First-principles data

Compound & Symmetry & Theory & Remark & ΔH$_{mix}$ relative to Sn$_{3}$S$_{4}$Se$_{2}$ (P3m1) and Sn$_{3}$S$_{4}$Te$_{2}$ (P3m1) [meV/atom] \\
\hline
Sn$_{3}$S$_{4}$TeSe & #156 & r²SCAN+rVV10 & doubtful: it includes the strain energy of another functional's geometry & 0.703 \\